Calculated properties

r²SCAN run on ordered Sn0.25Ge0.75S1.5Se0.25Te0.25 (R3m) finished: energy of mixing from Sn4S6SeTe and Ge4S6SeTe in the R3m structure = 3.107 meV/atom